MS-PBEl run on ordered PbS₀.₅Se₀.₂₅Te₀.₂₅ (P4mm, no. 99) finished: V/N = 30.1 Å³ per atom
OFR2 run on RhPt₂Zn (Cmmm, no. 65), -4.5% biaxial strain in the (001) plane finished: V/N = 13.7 Å³ per atom
r²SCAN run on La₂PdCu (P4/mmm, no. 123) finished: V/N = 24.5 Å³ per atom
r²SCAN run on ScZrRuCu (Imm2, no. 44) finished: V/N = 17.0 Å³ per atom